Simulation summary

With the study of doping limits (r²SCAN, against HSE06's band edges), we obtain for Mg39O40Pb in C2/m an E_pin(p-type) − E_VBM of -0.81 eV and an n-type doping limit below the CBM of 4.27 eV.

With the study of doping limits (r²SCAN, against HSE06's band edges), we obtain for rhombohedral copper scandium oxide an E_pin(p-type) − E_VBM of -0.48 eV and an n-type doping limit below the CBM of 1.66 eV.

Calculations on GeS2 (germanium disulphide) in I-42d with the study of doping limits (r²SCAN, against HSE06's band edges) yield an E_pin(p-type) − E_VBM of 0.20 eV and an n-type doping limit below the CBM of 0.48 eV.

With the study of doping limits (r²SCAN+rVV10, against HSE06's band edges), we obtain for Mo7S14Sb8 in P3 an E_pin(p-type) − E_VBM of -1.09 eV and an n-type doping limit below the CBM of -0.46 eV.

Calculations on GeNiTi half-Heusler with the study of doping limits (r²SCAN+rVV10, against HSE06's band edges) yield an E_pin(p-type) − E_VBM of -0.24 eV and an n-type doping limit below the CBM of -0.82 eV.

Calculations on Ga10Se13 in R3 with the study of doping limits (r²SCAN+rVV10, against HSE06's band edges) yield an E_pin(p-type) − E_VBM of 0.75 eV.

Calculations on MgSe (magnesium selenide) in P63/mmc with the study of doping limits (r²SCAN, against HSE06's band edges) yield an E_pin(p-type) − E_VBM of -0.04 eV, an n-type doping limit below the CBM of -0.05 eV and a larger of the n-type and p-type doping limits of -0.04 eV.

Calculations on O8Sn2Ti3 in R32 with the study of doping limits (r²SCAN+rVV10, against HSE06's band edges) yield an E_pin(p-type) − E_VBM of 1.27 eV, an n-type doping limit below the CBM of 0.17 eV and a minimum of the electron and hole doping limits of 0.17 eV.

With the study of doping limits (r²SCAN, against HSE06's band edges), we obtain for RuGaAl in Fdd2 an E_pin(p-type) − E_VBM of -1.07 eV and an n-type doping limit below the CBM of -0.06 eV.

With the study of doping limits (r²SCAN, against HSE06's band edges), we obtain for K2ScSe4Y in P2/m an E_pin(p-type) − E_VBM of -0.15 eV, an n-type doping limit below the CBM of -0.61 eV and a larger of the n-type and p-type doping limits of -0.15 eV.

With the study of doping limits (r²SCAN+rVV10, against HSE06's band edges), we obtain for AlCl6Ir in R3 an E_pin(p-type) − E_VBM of -1.25 eV and an n-type doping limit below the CBM of 0.80 eV.

With the study of doping limits (r²SCAN+rVV10, against HSE06's band edges), we obtain for ordered CdSe0.25S0.75 in Pm-3m an E_pin(p-type) − E_VBM of 0.03 eV and an n-type doping limit below the CBM of -0.99 eV.

With the study of doping limits (r²SCAN, against HSE06's band edges), we obtain for Al2CsCuSe4 in Ima2 an E_pin(p-type) − E_VBM of 0.18 eV and an n-type doping limit below the CBM of 1.69 eV.

Calculations on As2Cd3In3PSe3 in Cm with the study of doping limits (r²SCAN, against HSE06's band edges) yield an E_pin(p-type) − E_VBM of 0.38 eV and an n-type doping limit below the CBM of -0.74 eV.

With the study of doping limits (r²SCAN+rVV10, against HSE06's band edges), we obtain for Li3RbSb2Sc2Te2 in R3m an E_pin(p-type) − E_VBM of -0.17 eV and an n-type doping limit below the CBM of 0.13 eV.

With the study of doping limits (r²SCAN, against HSE06's band edges), we obtain for Al2Mg5Na4P8Si in P1 an E_pin(p-type) − E_VBM of 0.95 eV, an n-type doping limit below the CBM of 0.90 eV and a minimum of the electron and hole doping limits of 0.90 eV.

With the study of doping limits (r²SCAN+rVV10, against HSE06's band edges), we obtain for FLaTe in P63/mmc an E_pin(p-type) − E_VBM of 0.55 eV.

Calculations on KNdTe2 in R-3m with the study of doping limits (r²SCAN, against HSE06's band edges) yield an E_pin(p-type) − E_VBM of -0.05 eV and an n-type doping limit below the CBM of -0.63 eV.

With the study of doping limits (r²SCAN, against HSE06's band edges), we obtain for GaLiO4Zn2 in Pmn21 an E_pin(p-type) − E_VBM of 1.44 eV and an n-type doping limit below the CBM of -0.33 eV.

With the study of doping limits (r²SCAN+rVV10, against HSE06's band edges), we obtain for CuPt-ordered In0.5Ga0.5As an E_pin(p-type) − E_VBM of -0.69 eV and an n-type doping limit below the CBM of -0.89 eV.

Calculations on CsScTe2 in R-3m with the study of doping limits (r²SCAN, against HSE06's band edges) yield an E_pin(p-type) − E_VBM of -0.52 eV and an n-type doping limit below the CBM of -0.04 eV.

With the study of doping limits (r²SCAN, against HSE06's band edges), we obtain for pyrite-type MgTe2 in Pa-3 an E_pin(p-type) − E_VBM of 0.00 eV and an n-type doping limit below the CBM of 0.51 eV.

With the study of doping limits (r²SCAN, against HSE06's band edges), we obtain for CdGeAs2 (cadmium germanium diarsenide) in Pna21 an E_pin(p-type) − E_VBM of -0.32 eV and an n-type doping limit below the CBM of -0.46 eV.

Calculations on anatase-type tin(IV) oxide in I41/amd with the study of doping limits (r²SCAN, against HSE06's band edges) yield an E_pin(p-type) − E_VBM of 1.21 eV and an n-type doping limit below the CBM of -2.14 eV.